formula & symmetry & method & remark & result \\
\hline
H2KS3 & P-1, no. 2 & r2SCAN+rVV10 & - & energy gain upon hole self-trapping 0.68 eV; separation between the STH level and the top of the valence band 1.77 eV \\
C3N6Sc2 & R-3c, no. 167 & r²SCAN & - & energy gain upon hole self-trapping 0.42 eV; separation between the STH level and the top of the valence band 1.06 eV \\
LiMgO4V & Cmcm, no. 63 & r2SCAN+rVV10 & - & energy gain upon hole self-trapping 0.45 eV; separation between the STH level and the top of the valence band 1.61 eV \\
Na2Ca(O2)2 & I-42d & r²SCAN & - & energy gain upon hole self-trapping 1.19 eV; separation between the STH level and the top of the valence band 2.61 eV \\
LaVO4 & I41/a & r²SCAN & - & energy gain upon hole self-trapping 0.35 eV; separation between the STH level and the top of the valence band 1.14 eV \\
O12Pb3Ti4Zn & R3, no. 146 & r²SCAN & - & energy gain upon hole self-trapping 0.36 eV; separation between the STH level and the top of the valence band 1.08 eV \\
Cl6Mg4S5 & P-1, no. 2 & r2SCAN+rVV10 & - & energy gain upon hole self-trapping 0.57 eV; separation between the STH level and the top of the valence band 1.32 eV \\
Y2ScAlO6 & P21/c & r²SCAN & - & energy gain upon hole self-trapping 0.45 eV; separation between the STH level and the top of the valence band 1.52 eV \\
H5K3Zn & I4/mcm, no. 140 & r²SCAN & - & energy gain upon hole self-trapping 0.57 eV; separation between the STH level and the top of the valence band 1.43 eV \\
CsHS4 & P1, no. 1 & r2SCAN+rVV10 & - & energy gain upon hole self-trapping 0.26 eV; separation between the STH level and the top of the valence band 1.36 eV \\
Si16S31 & P1 & r2SCAN+rVV10 & - & energy gain upon hole self-trapping 0.75 eV; separation between the STH level and the top of the valence band 1.56 eV \\
B2BaHfO6 & R-3c, no. 167 & r²SCAN & - & energy gain upon hole self-trapping 0.72 eV; separation between the STH level and the top of the valence band 1.98 eV \\
Na2O7S2 & P-1, no. 2 & r²SCAN & - & energy gain upon hole self-trapping 1.17 eV; separation between the STH level and the top of the valence band 2.79 eV; depth of the self-trapped hole level on O 2.79 eV \\
LiMg2AlS4 & Pmn21 & r²SCAN & - & energy gain upon hole self-trapping 0.47 eV; separation between the STH level and the top of the valence band 1.57 eV \\
Al2Ca3O12Si3 & Ia-3d, no. 230 & r²SCAN & - & energy gain upon hole self-trapping 0.77 eV; separation between the STH level and the top of the valence band 2.03 eV \\
F2Ge & P212121, no. 19 & r2SCAN+rVV10 & - & energy gain upon hole self-trapping 1.33 eV; separation between the STH level and the top of the valence band 3.09 eV; self-trapped hole (STH) migration energy 0.45 eV \\
GaNa3O5 & P-1, no. 2 & r²SCAN & - & energy gain upon hole self-trapping 1.80 eV; separation between the STH level and the top of the valence band 3.46 eV \\
AlGeLaO6Sr & F-43m, no. 216 & r²SCAN & - & energy gain upon hole self-trapping 0.28 eV; separation between the STH level and the top of the valence band 0.97 eV \\
B2O3 & Cmcm, no. 63 & r2SCAN+rVV10 & - & energy gain upon hole self-trapping 0.69 eV; separation between the STH level and the top of the valence band 2.06 eV \\
NaSrHO & Amm2 & r²SCAN & - & energy gain upon hole self-trapping 0.67 eV; separation between the STH level and the top of the valence band 1.73 eV \\
GeO4Si & P3121, no. 152 & r²SCAN & - & energy gain upon hole self-trapping 0.80 eV; separation between the STH level and the top of the valence band 2.15 eV \\
Al3HNa4O14Si3 & Cc, no. 9 & r²SCAN & - & energy gain upon hole self-trapping 1.75 eV; separation between the STH level and the top of the valence band 3.58 eV \\
CaMgS2 & Fd-3m, no. 227 & r2SCAN+rVV10 & no self-trapped carrier was found & energy gain upon hole self-trapping 0.00 eV \\
F6GaNaRbTl & F-43m, no. 216 & r²SCAN & - & energy gain upon hole self-trapping 1.18 eV; separation between the STH level and the top of the valence band 2.81 eV \\